Relaxed structures from a DFT study of randomly placed Si atoms on Al sites in Al3Sc (Pm-3m); 5.8 per 100 lattice sites, or 8% of the Al sites

They can include metastable forms, forms that only their symmetry keeps from distorting, and reference structures, such as a clean host or a free molecule. Many lattices were held, and may come from another functional. Learned potentials proposed many of the starting structures, and made any amorphous part.

A periodic cell (144 Al, 52 Sc and 12 Si atoms), relaxed in PBEsol with the lattice free:
208
Lattice="-0.006 8.1264 -12.1799 0.0011 12.1875 8.1184 16.1997 -0.0028 0.0063" pbc="T T T"
Al 6.071 8.132 -10.176
Al -0.005 10.164 -10.155
Al 4.048 10.162 -10.178
Al 8.09 10.157 -10.182
Al 2.024 8.123 -10.148
Al 10.117 8.121 -10.147
Al 14.167 8.124 -10.136
Al 12.144 10.147 -10.141
Al 2.036 6.122 -8.12
Al 6.058 6.085 -8.113
Al 10.088 6.1 -8.113
Al 14.198 6.088 -8.112
Sc 0.001 8.131 -8.119
Sc 12.143 8.078 -8.071
Sc 4.092 8.173 -8.12
Sc 8.046 8.166 -8.121
Al 2.025 10.167 -8.12
Si 6.07 10.156 -8.134
Al 10.116 10.153 -8.122
Al 14.168 10.152 -8.112
Sc 4.092 12.145 -8.123
Sc 8.046 12.143 -8.125
Sc 12.146 12.193 -8.121
Sc 16.192 12.194 -8.116
Al 6.066 14.192 -8.124
Al 2.038 4.062 -6.09
Al 6.049 4.064 -6.081
Al 10.086 4.061 -6.066
Al 14.211 4.057 -6.081
Al 0.012 6.091 -6.09
Al 4.05 6.081 -6.096
Al 8.077 6.08 -6.074
Si 12.144 6.095 -6.081
Al 2.031 8.132 -6.091
Al 6.066 8.123 -6.069
Al 10.093 8.117 -6.087
Al 14.192 8.124 -6.082
Al 0.003 10.166 -6.086
Al 4.048 10.171 -6.062
Al 8.088 10.16 -6.072
Al 12.142 10.155 -6.086
Al 2.021 12.201 -6.088
Al 6.066 12.19 -6.068
Al 10.124 12.192 -6.097
Al 14.167 12.19 -6.104
Al 4.034 14.226 -6.089
Al 8.108 14.221 -6.101
Al 12.156 14.218 -6.122
Al 16.181 14.213 -6.101
Al 2.014 16.242 -6.087
Al 6.057 16.244 -6.079
Al 10.132 16.25 -6.109
Si 14.175 16.258 -6.085
Sc 12.148 4.106 -4.101
Al 2.034 6.111 -4.061
Al 6.061 6.103 -4.055
Al 10.087 6.084 -4.054
Al 14.199 6.091 -4.06
Sc 0.003 8.127 -4.06
Sc 4.047 8.133 -4.055
Sc 8.091 8.124 -4.053
Sc 12.144 8.076 -4.099
Al 2.016 10.176 -4.062
Al 10.135 10.159 -4.057
Al 14.166 10.152 -4.056
Sc 8.107 12.191 -4.061
Sc 12.187 12.23 -4.058
Sc 16.148 12.236 -4.054
Al 6.091 14.222 -4.062
Al 10.137 14.225 -4.064
Sc 8.1 16.25 -4.06
Sc 12.245 16.2 -4.104
Sc 16.132 16.2 -4.057
Al 2.009 18.278 -4.053
Al 6.062 18.271 -4.061
Al 10.134 18.269 -4.061
Sc 12.152 20.303 -4.06
Sc 16.191 20.307 -4.056
Sc 8.042 4.01 -3.952
Sc 0.046 4.066 -4.019
Sc 4.041 4.061 -3.978
Al 6.067 10.166 -4.049
Sc 4.044 12.234 -4.02
Al 1.99 14.217 -4.045
Si 14.168 14.188 -4.018
Sc 3.995 16.198 -3.956
Al 14.177 18.286 -4.047
Al 0.001 2.008 -2.036
Al 4.034 1.995 -2.031
Si 8.158 1.979 -2.03
Al 12.156 2.023 -2.049
Si 2.022 4.064 -2.03
Si 6.021 4.108 -2.029
Al 10.151 4.055 -2.033
Al 14.173 4.057 -2.034
Al 0.008 6.116 -2.028
Al 4.052 6.14 -2.024
Al 8.088 6.117 -2.021
Al 12.145 6.1 -2.019
Al 2.029 8.14 -2.018
Al 6.069 8.128 -2.022
Al 10.12 8.125 -2.016
Al 14.166 8.123 -2.03
Al 4.048 10.16 -2.024
Al 8.104 10.155 -2.024
Al 12.145 10.152 -2.038
Al 16.192 10.161 -2.029
Al 2 12.192 -2.034
Al 6.092 12.201 -2.027
Al 10.138 12.187 -2.025
Al 14.162 12.196 -2.001
Si 4.089 14.176 -2.029
Al 8.112 14.221 -2.029
Al 12.152 14.22 -1.989
Al 16.183 14.211 -2.008
Al 14.166 16.241 -1.995
Si 1.966 16.299 -2.046
Al 6.092 16.253 -2.027
Al 10.141 16.251 -2.032
Al 0.009 18.292 -2.036
Al 4.04 18.306 -2.029
Al 8.098 18.292 -2.036
Al 12.145 18.27 -2.027
Sc 8.054 4.006 -0.103
Sc 4.042 4.061 -0.081
Sc 3.998 16.201 -0.103
Sc 8.105 0.034 -0.045
Al 2.023 2.016 -0.005
Al 6.056 2.018 -0.025
Al 10.148 2.024 -0.008
Al 14.179 2.03 -0.001
Sc 0.039 4.063 -0.048
Sc 12.151 4.06 0
Al 2.032 6.114 0.003
Al 6.068 6.086 -0.002
Al 10.112 6.091 0.003
Al 14.174 6.094 0.005
Sc -0.003 8.13 0.003
Sc 4.095 8.13 0.05
Sc 8.049 8.126 0.048
Sc 12.144 8.164 0.044
Al 10.1 10.149 0.014
Al 2.029 10.158 0.006
Al 6.069 10.185 0.005
Al 14.185 10.155 0.004
Sc 12.147 12.146 0.049
Sc 4.048 12.231 -0.039
Sc 8.103 12.19 0.006
Sc 16.195 12.187 0.007
Al 2.007 14.203 -0.005
Al 6.088 14.226 0.01
Al 10.132 14.22 0.016
Al 14.17 14.222 0.008
Sc 8.096 16.25 0.007
Sc 0.042 16.252 -0.04
Sc 12.145 16.292 0.056
Al 6.071 4.048 1.989
Al 2.034 4.063 2.025
Al 10.11 4.061 2.022
Al 14.183 4.066 2.024
Al 0.009 6.097 2.029
Al 4.052 6.064 2.028
Al 8.094 6.052 2.02
Al 12.14 6.102 2.035
Al 2.021 8.122 2.043
Si 6.072 8.12 2.03
Al 10.105 8.12 2.041
Al 14.189 8.139 2.018
Si 12.098 10.149 1.993
Al 0.012 10.154 2.019
Al 4.049 10.184 2.029
Al 8.094 10.179 2.043
Al 2.027 12.189 2.03
Al 6.068 12.195 2.033
Al 10.103 12.188 2.045
Al 14.193 12.171 2.021
Al 0.004 14.22 2.037
Al 4.044 14.227 2.031
Al 8.09 14.225 2.049
Al 12.157 14.212 2.042
Sc 4.099 8.119 4.017
Sc 8.049 8.118 4.014
Sc 12.206 12.082 4.015
Al 2.028 6.099 4.062
Al 10.124 6.099 4.051
Al 14.173 6.088 4.056
Sc 12.245 8.223 4.05
Sc 16.112 8.165 4.109
Al 2.026 10.141 4.07
Al 10.104 10.148 4.058
Al 6.072 10.172 4.063
Si 14.215 10.176 4.092
Sc 16.164 12.139 4.068
Sc 4.05 12.185 4.067
Sc 8.096 12.223 4.106
Al 2.019 14.193 4.055
Al 6.047 14.21 4.076
Al 10.16 14.206 4.067
Al 14.178 14.216 4.061
Al 4.042 10.126 6.105
Al 8.106 10.142 6.091
Al 12.173 10.158 6.11
Al 16.185 10.155 6.121
Al 2.016 12.173 6.09
Al 6.06 12.173 6.094
Al 10.162 12.182 6.078
Al 14.177 12.18 6.108
Sc 4.051 12.182 8.114

A periodic cell (144 Al, 52 Sc and 12 Si atoms), relaxed in PBEsol with the lattice free:
208
Lattice="-12.1719 -8.1277 -4.0478 -8.1122 4.0434 12.1772 -4.0426 12.1854 -8.1274" pbc="T T T"
Al -14.186 4.061 -10.152
Al -12.166 6.103 -10.151
Al -14.197 -1.999 -8.116
Al -14.186 2.027 -8.116
Sc -16.259 4.012 -8.115
Sc -12.159 4.067 -8.118
Al -14.198 6.06 -8.116
Al -10.149 6.111 -8.129
Sc -8.108 8.12 -8.127
Sc -12.267 8.172 -8.07
Al -6.082 10.155 -8.14
Al -12.152 -2.049 -6.108
Al -14.183 -0.005 -6.082
Si -10.124 0.029 -6.115
Al -16.215 2.018 -6.062
Al -12.162 2.04 -6.084
Al -8.105 2.038 -6.075
Al -18.24 4.055 -6.067
Al -14.196 4.051 -6.087
Al -10.129 4.063 -6.082
Al -16.215 6.072 -6.082
Al -12.163 6.075 -6.091
Al -8.108 6.09 -6.082
Al -10.14 8.125 -6.097
Al -6.078 8.128 -6.114
Al -8.11 10.156 -6.124
Al -4.044 10.16 -6.117
Al -6.077 12.189 -6.126
Si -14.194 8.078 -6.041
Sc -12.123 -4.024 -4.053
Al -14.179 -2.037 -4.057
Sc -12.053 -0.059 -4.104
Al -10.146 2.035 -4.061
Sc -12.162 4.049 -4.057
Sc -4.01 4.06 -4.103
Al -18.235 6.095 -4.063
Al -14.194 6.066 -4.065
Al -10.129 6.096 -4.06
Al -6.075 6.087 -4.065
Sc -12.201 8.119 -4.104
Sc -16.175 8.156 -4.052
Sc -8.062 8.166 -4.07
Sc -4.091 8.17 -4.067
Al -10.133 10.153 -4.079
Si -6.075 10.155 -4.073
Sc -8.05 12.138 -4.072
Si -10.12 -2.068 -4.024
Sc -16.216 -0.016 -4.049
Sc -8.158 -0.008 -4.011
Al -18.247 2.014 -4.046
Al -14.174 2.002 -4.048
Al -6.082 2.027 -4.037
Sc -16.216 4.043 -4.05
Sc -8.107 4.015 -4.021
Al -14.168 10.144 -4.045
Al -12.168 -6.09 -2.012
Al -14.173 -4.074 -2.011
Al -10.139 -4.061 -2.029
Al -8.11 -2.058 -2.039
Al -16.213 -2.045 -2.019
Al -12.156 -2.043 -2.022
Si -6.061 -0.05 -2.041
Al -14.17 -0.015 -2.03
Al -10.142 -0.018 -2.028
Al -16.212 2.013 -2.014
Al -12.161 2.005 -2.028
Si -8.13 2.048 -2.038
Al -4.053 2.046 -2.035
Al -14.191 4.04 -2.018
Al -10.153 4.046 -2.029
Al -18.244 4.055 -2.04
Al -6.056 4.063 -2.043
Al -2.021 4.067 -2.032
Al -20.271 6.081 -2.049
Al -16.22 6.082 -2.047
Al -12.167 6.085 -2.035
Al -8.104 6.091 -2.039
Al -4.044 6.093 -2.042
Al -18.239 8.118 -2.05
Al -14.18 8.106 -2.024
Al -10.133 8.113 -2.049
Al -6.076 8.115 -2.017
Si -16.26 10.092 -2.028
Al -12.15 10.123 -2.04
Al -8.102 10.147 -2.022
Al -10.121 12.178 -2.044
Sc -8.094 0.006 -0.107
Sc -12.2 12.168 -0.051
Al -14.182 -6.087 0.012
Sc -16.218 -4.071 0.01
Al -6.102 -2.061 -0.008
Al -14.176 -2.047 0.02
Si -10.122 -1.987 -0.03
Sc -12.115 -0.056 0.006
Sc -16.217 -0.018 0.011
Sc -4.099 -0.005 -0.045
Sc -0.003 -0.001 -0.003
Al -18.249 2.014 0.013
Al -14.189 2.01 0.014
Al -10.152 2.014 0.004
Al -6.072 2.031 -0.02
Al -2.019 2.039 0
Sc -12.167 4.046 0.004
Sc -8.108 4.01 -0.045
Sc -20.229 4.095 0.001
Sc -16.256 4.086 0.006
Sc -4.053 4.053 -0.004
Al -22.293 6.077 0
Si -18.242 6.084 0.01
Al -14.197 6.08 0.004
Al -10.133 6.078 -0.004
Al -6.081 6.081 -0.001
Sc -20.233 8.107 -0.044
Sc -16.265 8.105 -0.036
Sc -12.16 8.11 -0.003
Sc -8.104 8.114 -0.006
Al -18.254 10.142 -0.01
Al -14.18 10.109 -0.02
Al -10.136 10.145 -0.001
Sc -8.098 12.177 -0.009
Al -10.129 14.203 -0.016
Sc -12.062 -4.019 0.062
Al -16.216 -6.098 2.042
Al -14.186 -4.072 2.044
Al -16.219 -2.043 2.046
Al -8.128 -2.001 2.033
Al -18.247 -0.013 2.04
Al -10.128 -0.008 2.04
Al -6.092 -0.007 2.026
Al -20.28 2.045 2.036
Al -16.218 2.01 2.047
Al -12.168 2 2.046
Al -8.107 2.011 2.021
Al -4.049 2.018 2.03
Al -14.205 4.042 2.043
Al -10.134 4.044 2.026
Al -6.083 4.048 2.022
Al -22.292 4.051 2.039
Al -18.246 4.05 2.048
Al -20.269 6.084 2.043
Al -16.222 6.083 2.047
Al -12.168 6.081 2.036
Al -8.109 6.076 2.023
Al -18.25 8.115 2.033
Al -14.189 8.105 2.032
Al -10.133 8.112 2.03
Al -6.086 8.112 2.038
Al -16.221 10.139 2.013
Al -12.161 10.137 2.026
Al -8.104 10.145 2.033
Al -14.193 12.155 2.009
Al -10.135 12.176 2.016
Al -12.157 14.194 2.012
Al -12.142 -2.021 2.067
Al -14.18 -0.014 2.055
Sc -20.32 -0.015 4.026
Sc -16.227 -4.033 4.113
Al -18.277 -2.046 4.073
Al -14.191 -2.043 4.075
Sc -16.225 -0.058 4.117
Sc -8.149 -0.011 4.098
Al -18.25 1.993 4.062
Al -14.198 2.006 4.073
Al -10.14 2.033 4.057
Al -6.074 2.008 4.053
Sc -20.232 4.048 4.099
Sc -16.263 4.046 4.103
Sc -12.169 4.044 4.062
Sc -8.108 4.05 4.059
Al -18.246 6.095 4.07
Al -14.197 6.077 4.07
Al -10.137 6.06 4.06
Al -6.082 6.085 4.056
Sc -16.222 8.11 4.057
Sc -12.116 8.108 4.107
Sc -8.152 8.115 4.102
Al -14.185 10.13 4.051
Al -10.125 10.173 4.058
Sc -12.162 12.17 4.05
Sc -12.119 -0.063 4.17
Al -18.269 -4.076 6.101
Si -16.231 -2.054 6.103
Al -20.289 -2.047 6.098
Al -18.28 -0.026 6.075
Al -14.208 -0.027 6.098
Si -10.098 0.024 6.089
Al -16.251 2.011 6.096
Al -12.175 2.034 6.099
Al -8.115 2.033 6.087
Al -14.214 4.038 6.107
Al -10.15 4.044 6.096
Al -6.074 4.049 6.091
Al -12.176 6.051 6.097
Al -8.112 6.063 6.087
Al -14.192 8.102 6.094
Si -10.135 8.117 6.089
Al -12.155 10.163 6.09
Sc -12.122 -0.075 8.018
Al -18.268 -2.058 8.124
Sc -16.268 -0.024 8.079
Al -14.205 1.982 8.122
Al -10.152 2.03 8.12
Sc -8.113 4.046 8.116
Al -10.143 6.058 8.114
Sc -12.213 4.038 8.161
Al -14.215 -0.023 10.14
Al -12.191 1.973 10.13
Al -10.143 4.042 10.148

A periodic cell (144 Al, 52 Sc and 12 Si atoms), relaxed in PBEsol with the lattice free:
208
Lattice="-4.0645 12.1802 -0.0034 -0.0012 0.0042 -16.2183 -16.2464 -4.0562 -0.0001" pbc="T T T"
Al -14.218 -2.021 -16.216
Sc -4.057 0.004 -16.216
Al -10.168 2.037 -16.218
Al -14.229 6.111 -16.219
Sc -8.12 8.174 -16.178
Al -10.168 10.158 -16.22
Al -6.07 10.159 -16.213
Al -16.239 -2.014 -14.197
Al -12.196 -2.024 -14.204
Al -8.13 -2.025 -14.19
Al -14.223 0.006 -14.197
Al -10.17 0.005 -14.178
Al -6.106 -0.002 -14.198
Al -2.001 0.005 -14.184
Al -16.247 2.025 -14.183
Al -12.199 2.022 -14.183
Al -8.133 2.034 -14.192
Al -4.058 2.029 -14.196
Al -18.259 4.069 -14.193
Al -14.238 4.059 -14.19
Al -10.173 4.062 -14.198
Al -6.092 4.065 -14.203
Al -2.022 4.056 -14.182
Al -16.254 6.096 -14.176
Al -12.203 6.088 -14.196
Al -8.126 6.1 -14.201
Al -4.051 6.09 -14.209
Al -18.279 8.129 -14.201
Al -14.235 8.124 -14.177
Al -10.175 8.125 -14.198
Al -6.057 8.135 -14.206
Si -8.113 10.165 -14.205
Al -4.051 10.169 -14.187
Si -14.223 -2.02 -12.241
Sc -8.123 0.004 -12.16
Sc -4.059 -0.041 -12.211
Al -14.206 2.012 -12.152
Al -10.172 2.019 -12.158
Al -6.092 2.03 -12.169
Al -2.056 2.038 -12.151
Sc -12.194 4.059 -12.161
Sc -8.128 4.066 -12.168
Sc -4.066 4.067 -12.169
Al -18.274 6.112 -12.163
Al -14.237 6.102 -12.166
Al -10.155 6.096 -12.165
Al -6.096 6.104 -12.174
Al -2.034 6.074 -12.162
Sc -12.187 8.122 -12.165
Sc -4.055 8.127 -12.17
Sc -8.119 8.17 -12.218
Al -10.171 10.151 -12.169
Al -6.056 10.174 -12.174
Sc -16.204 -3.946 -12.106
Al -10.134 -2.024 -12.144
Sc -16.208 -0.052 -12.07
Sc -12.234 -0.093 -12.106
Sc -16.252 4.016 -12.115
Sc -16.296 8.225 -12.11
Al -6.097 4.07 -10.159
Al -8.12 6.107 -10.161
Al -4.07 6.095 -10.155
Al -6.101 8.131 -10.16
Si -16.318 -2.004 -10.091
Si -12.126 -2.021 -10.088
Al -14.202 -0.042 -10.117
Al -10.141 0.003 -10.121
Al -6.087 0.003 -10.14
Al -2.058 0.013 -10.138
Si -16.258 2.011 -10.134
Al -12.181 2.017 -10.131
Al -8.124 2.043 -10.127
Al -4.066 2.037 -10.134
Al -18.306 4.068 -10.135
Al -14.202 4.06 -10.138
Al -10.14 4.058 -10.128
Al -2.084 4.062 -10.117
Al -16.255 6.103 -10.139
Al -12.176 6.096 -10.132
Al -14.189 8.125 -10.127
Al -10.141 8.12 -10.136
Al -18.283 8.166 -10.126
Al -12.182 10.149 -10.127
Al -8.123 10.148 -10.138
Al -4.064 10.168 -10.138
Sc -16.247 -3.999 -8.152
Sc -16.254 4.015 -8.156
Sc -16.254 8.17 -8.154
Al -14.224 -2.029 -8.098
Al -10.133 -2.023 -8.115
Sc -16.215 0.005 -8.15
Sc -12.235 -0.035 -8.104
Sc -8.117 0.005 -8.104
Sc -4.065 0.005 -8.105
Al -14.208 2.036 -8.107
Al -10.149 2.037 -8.109
Al -6.094 2.018 -8.104
Al -2.064 2.058 -8.118
Sc -12.187 4.061 -8.112
Sc -8.022 4.115 -8.065
Sc -4.169 4.117 -8.059
Al -18.286 6.092 -8.113
Al -14.221 6.098 -8.11
Al -10.138 6.071 -8.103
Si -6.1 6.146 -8.149
Al -2.058 6.078 -8.106
Sc -12.135 8.121 -8.063
Sc -8.118 8.087 -8.071
Sc -4.107 8.085 -8.111
Al -10.141 10.16 -8.106
Al -6.094 10.162 -8.115
Al -16.251 -2.025 -6.096
Al -12.188 -2.043 -6.086
Al -8.116 -2.012 -6.08
Si -14.229 0.013 -6.088
Al -10.164 0.007 -6.09
Al -6.088 0.004 -6.074
Al -2.03 0.005 -6.086
Al -16.256 2.046 -6.09
Al -12.186 2.05 -6.087
Al -8.127 2.02 -6.083
Al -4.066 2.023 -6.077
Al -18.275 4.062 -6.089
Al -14.233 4.062 -6.085
Al -10.149 4.061 -6.082
Al -2.041 4.067 -6.095
Al -16.251 6.086 -6.1
Al -12.182 6.066 -6.08
Al -8.104 6.094 -6.067
Al -4.075 6.104 -6.052
Al -18.281 8.12 -6.1
Al -14.216 8.121 -6.095
Si -10.142 8.121 -6.083
Al -6.086 8.125 -6.061
Al -8.122 10.174 -6.077
Al -4.063 10.153 -6.094
Si -6.09 4.037 -6.033
Al -14.217 -2.039 -4.068
Al -10.154 -2.026 -4.061
Sc -16.215 0.006 -4.098
Sc -12.228 0.007 -4.1
Sc -8.123 0 -4.057
Sc -0.001 0.003 -4.063
Al -14.227 2.038 -4.062
Al -10.162 2.035 -4.062
Al -6.11 2.017 -4.055
Al -2.017 2.039 -4.058
Sc -8.085 4.064 -4.091
Al -18.273 6.106 -4.064
Al -14.221 6.111 -4.059
Al -10.154 6.07 -4.059
Al -2.03 6.065 -4.06
Sc -16.251 8.123 -4.067
Sc -12.144 8.119 -4.103
Sc -8.159 8.123 -4.096
Al -10.149 10.173 -4.057
Al -6.095 10.154 -4.058
Sc -4.06 0.046 -4.011
Sc -4.101 4.023 -4.049
Sc -16.251 4.062 -3.986
Sc -12.234 4.064 -4.018
Al -6.088 6.109 -4.047
Sc -4.017 8.117 -4.018
Al -16.249 -2.024 -2.038
Al -12.185 -2.023 -2.04
Al -14.217 0 -2.036
Al -10.163 0.001 -2.041
Al -6.105 0.002 -2.019
Al -2.019 0.004 -2.025
Al -16.251 1.995 -2.038
Al -12.19 2.015 -2.036
Al -8.13 2.035 -2.032
Si -4.068 2.024 -2.025
Si -18.268 4.049 -2.034
Si -14.23 4.071 -2.032
Al -10.159 4.063 -2.034
Al -6.112 4.06 -2.027
Al -2.02 4.055 -2.047
Al -16.243 6.131 -2.034
Al -12.193 6.113 -2.036
Al -8.125 6.104 -2.026
Al -4.058 6.065 -2.034
Al -18.278 8.128 -2.036
Al -14.21 8.125 -2.044
Al -10.149 8.123 -2.029
Al -6.094 8.124 -2.03
Al -12.185 10.148 -2.039
Al -8.119 10.152 -2.029
Al -4.059 10.164 -2.034
Sc -16.25 4.061 -0.081
Al -10.154 -2.027 -0.009
Sc -16.252 0.001 -0.006
Sc -12.188 0.002 -0.007
Sc -8.127 -0.001 -0.002
Sc 0.001 0.002 -0.004
Al -14.228 2.018 -0.004
Al -6.108 2.025 -0.006
Al -2.021 2.024 -0.008
Sc -4.059 4.014 -0.048
Sc -12.241 4.061 -0.043
Sc -8.13 4.061 -0.002
Al -18.268 6.105 -0.003
Al -10.16 6.093 -0.007
Al -6.087 6.095 -0.008
Al -2.026 6.066 -0.005
Sc -16.249 8.125 -0.005
Sc -12.192 8.12 -0.004
Sc -4.007 8.117 -0.046
